DFT results

| Compound | Case | Functional | Remark | Result |
|---|---|---|---|---|
| reaction of adsorbed H2 with adsorbed F to give adsorbed HF and adsorbed H on Ru(0001) pre-covered with 11.8 F atoms per nm² | slab cell with a surface area of 1.02 nm² | rev-vdW-DF2 | - | H-H distance in the transition state (breaking bond) 0.99 Å; H-F distance in the transition state (forming bond) 1.26 Å; magnitude of the transition state's imaginary frequency (rigid slab) 891 cm-1; net Bader charge on the adsorbate in the transition state -0.36 e; zero-point correction to the forward barrier 0.05 eV |
| the reaction H2* → 2 H* on Ni-terminated δ-Ni2Si(100) (axes b < a < c) precovered with 5.7 Cl per nm² | 1.05 nm² cell | rev-vdW-DF2 | the barrier may be too high, as the path starts above the reactants' lowest state | H-H distance in the transition state (breaking bond) 1.32 Å; magnitude of the transition state's imaginary frequency (rigid slab) 841 cm-1; net Bader charge on the adsorbate in the transition state -0.12 e; zero-point correction to the forward barrier -0.10 eV |